Calculated properties

According to hybrid DFT (HSE06), Si on C's site near the interface of nitrided SiO2 on 4H-SiC(11-20) (2.1 Å into the 4H-SiC from interface 2, at a site bonded to 4 Si) (remark: one site in one model; this method missed its lab check) has a (+2/+1) charge transition level above the VBM of 4H-SiC of 0.00 eV, a thermodynamic charge-transition level ε(+2/+1) below the conduction-band minimum of 4H-SiC of 3.13 eV, an E$_{t}$ − E$_{v}$ (+2/+1), a-SiO$_{2}$ of 2.60 eV, a depth of the (+2/+1) defect level below the conduction band edge of amorphous SiO$_{2}$ of 4.87 eV, a (+1/0) charge transition level above the VBM of 4H-SiC of 0.28 eV and a thermodynamic charge-transition level ε(+1/0) below the conduction-band minimum of 4H-SiC of 2.85 eV.